DFT results

Formula, Functional, Segregation energy relative to the bulk [eV], Change in electron Schottky barrier height [eV]
"phosphorus dopant replacing silicon at film site 2, next to 2 Ti and 4 Si atoms, in sample 8 of an amorphous Ti0.50Si0.50 contact to silicon", "HSE06 (VASP, unrelaxed, k points: 4)", -0.29, -0.086